* triclinic ordered HfS0.8Se1.2 (P-1, no. 2), Cl_S (site 2 of 2), substituted fraction x = 1/8: PET-OMat-S+D3(BJ) (machine-learned potential) substitutional energy -0.41 eV
* trigonal HgZn3Se2Te2 (P3m1, no. 156), Mg_Zn (next to 4 Se), substituted fraction x = 1/12: DFT-r2SCAN substitutional energy -1.37 eV
* hexagonal YPd3Al2 (P63/mmc, no. 194), Zn_Pd (4-fold site), substituted fraction x = 1/24: DFT (LDA) (remark: doubtful: it includes the strain energy of another functional's geometry) substitutional energy 1.38 eV
* orthorhombic distrontium cuprate (Immm, no. 71), Bi_Sr, substituted fraction x = 1/10: TM (remark: doubtful: it includes the strain energy of another functional's geometry) substitutional energy 3.85 eV
* 6H-Ba4Ta2O9 (P63/m, no. 176), Lu_Ba (site 3 of 3), substituted fraction x = 1/8: SevenNet-l3i5 (machine-learned potential) substitutional energy -0.35 eV
* rhombohedral Sc2AsS (R-3m, no. 166), La_Sc, substituted fraction x = 1/14: PET-MAD-S 1.6 (machine-learned potential) substitutional energy 0.10 eV
* tetragonal Co3NiSi8 (P4/mmm, no. 123), Fe_Co (site 1 of 2), substituted fraction x = 1/12: MS-B86bl (remark: doubtful: it includes the strain energy of another functional's geometry) substitutional energy 0.70 eV
* Ba2BiTaO6 (C2/m), Lu substituting for Ba, 1 in 6: DFT-HSE06 substitutional energy 0.29 eV
* rhombohedral PdPt2Sb2 (R-3m, no. 166), Ga_Sb, substituted fraction x = 1/14: DFT-HSE06 (remark: doubtful) substitutional energy 0.04 eV
* monoclinic InSbSe (Cm, no. 8), Te_Se (site 2 of 2), substituted fraction x = 1/12: PET-MAD-S 1.6 (machine-learned potential) (remark: doubtful: it includes the strain energy of another functional's geometry) substitutional energy 0.48 eV
* CuAu-type NbIr, Sn_Ir, substituted fraction x = 1/16: DFT-HSE06 (remark: doubtful: it includes the strain energy of another functional's geometry) substitutional energy 0.40 eV
* rock salt scandium mononitride (Fm-3m, no. 225), Y_Sc, substituted fraction x = 1/27: DFT-r2SCAN substitutional energy 1.02 eV